Computed values

CaMgSe₂ (space group P4/mmm, #123); GLLB-SC; computed band gap 3.5 eV
Na₂RbPS₄ (space group I4̄2m, #121); DFT-PBEsol; computed band gap 2.5 eV
KLaSi₂O₆ (space group Fm3̄m, #225); LC-ωPBE; computed band gap 10.8 eV
Cu₂InGaSe₄ (space group I4̄2m, #121); r2SCANh; computed band gap 0.7 eV
Ca₂HfZrO₆ (space group C2/m, #12); evGW0@r2SCAN; computed band gap 5.2 eV
Na₂ZnSiS₄ (space group I4̄, #82); DSH; computed band gap 5.3 eV
ordered Hf₀.₅Ti₀.₅Au (space group P4mm, #99), at 10 GPa; DFT-r2SCAN; computed band gap 0.0 eV
Ca₄N₂ClI (space group P6̄m2, #187), at 4 GPa; TPSSh; computed band gap 3.0 eV